With DFT-r2SCAN, we obtain for IrPtSn4 (space group P4/mmm) (+1.6% biaxial strain in the (001) plane) a mean in-plane normal stress in the tension-positive convention of 2.859 GPa.
With DFT-PBEsol, we obtain for BaPtZn (space group P63/mmc) (+1% axial strain in the [11-20] direction) a volume per atom of 25.1 A^3/atom.
Calculations on Au2PtIn (space group I4/mmm) with PET-MAD-S 1.6 (machine-learned potential) yield a volume per atom of 17.7 A^3/atom.
Calculations on Sc2AlN3 (space group P21/m) with AK13 (remark: doubtful) yield an electron effective mass m* of 0.41 m_0.
Calculations on CuHg2AlS4 (space group I-42m) (with the lattice vectors of CuHg2AlSe4) with r²SCANh+SOC yield a calculated lowest direct band-gap energy E_dir of 0.769 eV.
With MACE-MPA-0 (machine-learned potential), we obtain for perovskite strontium ferrate(IV) (+4.5% axial strain along [001] at fixed cross-section) an energy relative to the unstrained structure of 16.67 meV per atom and an applied uniaxial stress (σ > 0 for tension) of 9.202 GPa.
With r²SCAN+rVV10, we obtain for HfZrC (space group P3m1) an in-plane ρλ product of 12.90 10⁻¹⁶ Ω m² and a ρλ along the c-axis of 31.30 10⁻¹⁶ Ω m².
With DFT-HSE06, we obtain for SnTiSi2O7 (space group C2) (with the lattice vectors of SnZrSi2O7) a calculated lowest direct band-gap energy E_dir of 2.879 eV.